Computed values

Ba2Sb2O5 (P21/c)
functional: r²SCAN
remark: doubtful
directional harmonic mean hole mass ⟨1/mh*⟩⁻¹: 1.335 m_0

SrSn5 (P6/mmm)
functional: HSE
bulk modulus K: 41 GPa